Compound & Symmetry & Case & Theory & Remark & Result \\
\hline
Zr$_2$N$_2$Te & I4/mmm & - & r²SCAN+rVV10 & - & ρ 6.49 g/cm³; E$_{hull}$ (compound itself excluded from the hull) 76 meV/atom; cohesive energy per atom 6.44 eV per atom \\
Pd2P2O7 & C2/m & - & PBEsol & - & net magnetization 0.00 μB per atom \\
ThGd$_2$Si$_6$ & P6/mmm & - & r2SCAN & - & ρ 6.67 g/cm³; E$_{hull}$ (compound itself excluded from the hull) 37 meV/atom; cohesive energy per atom 5.25 eV per atom; D(E$_F$) 0.57 per eV per atom \\
Cu$_2$Li$_4$Na$_3$Cl$_{11}$ & P$\bar{1}$ & - & r2SCAN & - & site magnetic moment (max.) 0.58 Bohr magnetons; μ$_{0M}$ 0.00 T; energy gain of the FM state over the most stable alternative spin configuration -7.8 meV per magnetic atom \\
RbCON$_4$H & P$\bar{1}$ & - & HSE06 & - & computed energy gap 5.21 eV \\
PbBa$_4$O$_5$ & I4 & - & r²SCANh & - & V/N 20.5 Å³ per atom \\
LiNaS & P4/nmm & - & PBE & - & ΔE$_f$ -1.23 eV per atom \\
barium zinc oxysulfide & Cmcm & start: r²SCAN & G0W0 from r²SCAN & - & smallest vertical quasi-particle gap at the G₀W₀ level with an r²SCAN reference 4.22 eV; E$_g$,dir − E$_g$ (G0W0 on r2SCAN) 0.38 eV \\
PrCo2Ni3 & Pmma & - & r2SCAN & 4f moments left out & net magnetization 0.72 μB per atom \\
IrPbNaF$_6$ & P312 & - & r2SCAN & - & ρ 6.35 g/cm³; cohesive energy per atom 4.04 eV per atom \\
Fe$_2$Tl$_7$F$_{11}$ & C2/m & - & r²SCAN+U & - & net magnetization 0.00 μB per atom \\
AlBO3 & P21/c & - & HSE06 & - & computed energy gap 7.99 eV \\